Simulation summary

Crystal & Symmetry & Method & Result \\
\hline
orthorhombic Cu$_{2}$GeTe$_{2}$Se & Imm2 & r²SCAN+rVV10 & EFG tensor eigenvalue V$_{zz}$ for Cu -1.17 ×10²¹ V/m²; quadrupole asymmetry parameter for copper 0.02; Cu quadrupolar coupling constant C$_{Q}$ (absolute value) 6.25 MHz; highest NQR transition frequency for Cu 3.13 MHz; EFG tensor eigenvalue V$_{zz}$ for Ge 6.47 ×10²¹ V/m²; quadrupole asymmetry parameter for germanium 0.91 \\
cubic Ga$_{6}$TcGd$_{2}$ & Fm-3m & r2SCAN & EFG tensor eigenvalue V$_{zz}$ for Gd 0.00 ×10²¹ V/m²; EFG tensor eigenvalue V$_{zz}$ for Tc 0.00 ×10²¹ V/m²; EFG tensor eigenvalue V$_{zz}$ for Ga -2.83 ×10²¹ V/m²; quadrupole asymmetry parameter for gallium 0.04; Ga quadrupolar coupling constant C$_{Q}$ (absolute value) 11.7 MHz; highest NQR transition frequency for Ga 5.86 MHz \\
monoclinic AgZnSe$_{2}$O$_{8}$ & C2/m & r2SCAN & EFG tensor eigenvalue V$_{zz}$ for Se 0.61 ×10²¹ V/m²; quadrupole asymmetry parameter for selenium 1 \\
tetragonal Ga$_{2}$Pt$_{9}$Sc & P4/mmm & r2SCAN & EFG tensor eigenvalue V$_{zz}$ for Sc -0.05 ×10²¹ V/m²; quadrupole asymmetry parameter for scandium 0.00; Sc quadrupolar coupling constant C$_{Q}$ (absolute value) 0.258 MHz; highest NQR transition frequency for Sc 0.055 MHz; EFG tensor eigenvalue V$_{zz}$ for Ga -0.04 ×10²¹ V/m² \\
VFeP & Pnma & r2SCAN & EFG tensor eigenvalue V$_{zz}$ for V -3.13 ×10²¹ V/m²; quadrupole asymmetry parameter for vanadium 0.04; V quadrupolar coupling constant C$_{Q}$ (absolute value) 3.93 MHz; highest NQR transition frequency for V 0.842 MHz; EFG tensor eigenvalue V$_{zz}$ for Fe -2.01 ×10²¹ V/m²; quadrupole asymmetry parameter for iron 0.53 \\
hexagonal Sn$_{3}$Pd$_{2}$CoMg$_{3}$ & P-62m & r2SCAN & EFG tensor eigenvalue V$_{zz}$ for Sn 10.2 ×10²¹ V/m²; quadrupole asymmetry parameter for tin 0.54 \\
C8H10ClN3O2 & P-1 & r²SCAN+rVV10 & EFG tensor eigenvalue V$_{zz}$ for Cl -1.62 ×10²¹ V/m²; quadrupole asymmetry parameter for chlorine 0.04; Cl quadrupolar coupling constant C$_{Q}$ (absolute value) 3.19 MHz; highest NQR transition frequency for Cl 1.60 MHz \\
cubic NH$_{4}$BPO$_{4}$F & P2$_{1}$3 & r2SCAN & EFG tensor eigenvalue V$_{zz}$ for N 0.183 ×10²¹ V/m²; quadrupole asymmetry parameter for nitrogen 0.00; N quadrupolar coupling constant C$_{Q}$ (absolute value) 0.091 MHz; highest NQR transition frequency for N 0.068 MHz; EFG tensor eigenvalue V$_{zz}$ for B 0.146 ×10²¹ V/m²; quadrupole asymmetry parameter for boron 0.00 \\
monoclinic ZnTlSbSe$_{3}$ & P2$_{1}$/m & r²SCAN+rVV10 & EFG tensor eigenvalue V$_{zz}$ for Tl 5.52 ×10²¹ V/m²; quadrupole asymmetry parameter for thallium 0.59; EFG tensor eigenvalue V$_{zz}$ for Zn 0.71 ×10²¹ V/m²; quadrupole asymmetry parameter for zinc 0.05; Zn quadrupolar coupling constant C$_{Q}$ (absolute value) 2.09 MHz; highest NQR transition frequency for Zn 0.628 MHz \\
Ba2SnBiAs & P21/m & r²SCAN+rVV10 & EFG tensor eigenvalue V$_{zz}$ for As 16.7 ×10²¹ V/m²; quadrupole asymmetry parameter for arsenic 0.03; As quadrupolar coupling constant C$_{Q}$ (absolute value) 126 MHz; highest NQR transition frequency for As 63.0 MHz \\
cubic Rh$_{2}$Cm$_{2}$O$_{7}$ & Fd-3m & r2SCAN & EFG tensor eigenvalue V$_{zz}$ for Rh -6.58 ×10²¹ V/m²; quadrupole asymmetry parameter for rhodium 0.00 \\
trigonal CuFeSb$_{2}$ & P-3m1 & r2SCAN & EFG tensor eigenvalue V$_{zz}$ for Fe -3.24 ×10²¹ V/m²; quadrupole asymmetry parameter for iron 0.48; EFG tensor eigenvalue V$_{zz}$ for Cu -3.27 ×10²¹ V/m²; quadrupole asymmetry parameter for copper 0.23; Cu quadrupolar coupling constant C$_{Q}$ (absolute value) 17.4 MHz; highest NQR transition frequency for Cu 8.77 MHz \\
tetragonal Ga$_{3}$AgLa & I-4m2 & r2SCAN & EFG tensor eigenvalue V$_{zz}$ for La 4.84 ×10²¹ V/m²; quadrupole asymmetry parameter for lanthanum 0.00; La quadrupolar coupling constant C$_{Q}$ (absolute value) 24.1 MHz; highest NQR transition frequency for La 5.17 MHz; EFG tensor eigenvalue V$_{zz}$ for Ag -6.76 ×10²¹ V/m²; quadrupole asymmetry parameter for silver 0.00 \\
triclinic InHg$_{2}$CsCl$_{8}$ & P-1 & r²SCAN+rVV10 & EFG tensor eigenvalue V$_{zz}$ for Cs -9.12 ×10²¹ V/m²; quadrupole asymmetry parameter for cesium 0.71; Cs quadrupolar coupling constant C$_{Q}$ (absolute value) 0.756 MHz; highest NQR transition frequency for Cs 0.153 MHz; EFG tensor eigenvalue V$_{zz}$ for In 12.2 ×10²¹ V/m²; quadrupole asymmetry parameter for indium 0.91 \\
Mg8ZnGa2 & Immm & r2SCAN & EFG tensor eigenvalue V$_{zz}$ for Zn -1.48 ×10²¹ V/m²; quadrupole asymmetry parameter for zinc 0.76; Zn quadrupolar coupling constant C$_{Q}$ (absolute value) 4.37 MHz; highest NQR transition frequency for Zn 1.20 MHz; EFG tensor eigenvalue V$_{zz}$ for Ga -2.47 ×10²¹ V/m²; quadrupole asymmetry parameter for gallium 0.84 \\
primitive tetragonal DyRh4B4 & - & r2SCAN & EFG tensor eigenvalue V$_{zz}$ for Rh -3.03 ×10²¹ V/m²; quadrupole asymmetry parameter for rhodium 0.53; EFG tensor eigenvalue V$_{zz}$ for B -0.42 ×10²¹ V/m²; quadrupole asymmetry parameter for boron 0.48; B quadrupolar coupling constant C$_{Q}$ (absolute value) 0.414 MHz; highest NQR transition frequency for B 0.215 MHz \\